Computed values

compound & symmetry & method & result \\
\hline
CuSe2 & Pnnm & r2SCAN & elastic constant (C44) 29.5 GPa; elastic constant (C55) 17.0 GPa; elastic constant (C66) 43.8 GPa \\
MnV3O8 & No. 8 & r²SCAN+U & elastic constant (C46) -0.8 GPa \\
BaFeP2O7 & No. 14 & r²SCAN+U & elastic constant (C46) 9.3 GPa \\
Ca5Al4 & No. 12 & r2SCAN & elastic constant (C44) 28.2 GPa; elastic constant (C55) 17.3 GPa; elastic constant (C66) 27.9 GPa; elastic constant (C15) -7.0 GPa; elastic constant (C25) 3.2 GPa; elastic constant (C35) -10.0 GPa \\